Simulation summary

Within LDA, CdZnTe2 [Cm] is found to have a computed widest gap near the Fermi level of 0.598 eV and a computed gap between filled and empty levels of 0.598 eV.
A (101)-oriented slab of Ca2ScPd3 (about 10 Å thick (on the ordered crystal's own axes), with Sr for the outermost Ca) was studied in r2SCAN, where its density of states within about 0.2 eV of the Fermi level equals 0.582 states/eV per atom.
Within PBEsol, a (110) slab of Sc5RuAl4 [P4/mmm, #123] (7.0 Å film) is found to have a work function of 4.04 eV.
A Pt-on-W substitution (Pt_W) in WO3 [Pm-3m, #221] (11.1% Pt) was studied in revTPSS, where its net spin moment of the cell equals 2 μB and its largest spin moment on one atom equals 0.119 μB.